{"compound": "ordered Cd₀.₂Zn₀.₈Se₀.₆Te₀.₄(010) surface", "space_group": "Imm2, No. 44", "system": "film thickness 8.4 Å", "method": "vdW-DF-C09", "E_vac − E_VBM [eV]": 5.20}
{"compound": "HfAg₃", "space_group": "P4/nmm, No. 129", "method": "r²SCAN", "cell volume per atom [Å^3/atom]": 18.5}